Pr$_2$AlNiO$_6$ in R-3, rhombohedral / HSE06 (remark: doubtful: it includes the strain energy of another functional's geometry) / energy of mixing from PrNiO3 and PrAlO3 in the R-3c structure: 77.41 meV/atom